Simulation summary

Crystal & Symmetry & Case & Theory & Result \\
\hline
Ni$_{2}$CuAl$_{4}$ & I4/mmm & - & r²SCAN & ΔH$_{f}$ -0.43 eV atom⁻¹ \\
SnGe$_{2}$C & R3m & at 4 gigapascals & HSEsol & near-Fermi-level density of states (DOS, window half-width ≈ 0.2 eV) 0.016 states/eV per atom \\
Zr$_{2}$V$_{3}$Mn & R$\bar{3}$m & - & PBEsol & V/N 15.4 Å^3/atom \\
CaPtAl & P4/nmm & - & PET-MAD-S 1.6 (machine-learned potential) & ΔH$_{f}$ -1.03 eV atom⁻¹ \\